Calculated properties

| crystal | space group | method | bulk modulus B [GPa] |
|---|---|---|---|
| Li25CaBi9 | P63/mcm | r2SCAN+rVV10 | 27 |